First-principles data

Within r2SCAN+rVV10, a single Y adatom on bare anatase TiO2(101) (remark: this method missed its lab check on barriers; a lower site may have been missed; the adatom is metastable, as it's lower once it enters or rearranges the surface; it may sink or react before it hops; the saddle lies beneath the surface) is found to have an E_a for hopping along the second-fastest diffusion direction of 3.010 eV.
Within r2SCAN+rVV10, a single In adatom on bare GaN(10-10) (remark: this method missed its lab check on barriers; the search for paths was incomplete; a saddle lies slightly off the traced path) is found to have an E_a for hopping along the second-fastest diffusion direction of 0.949 eV.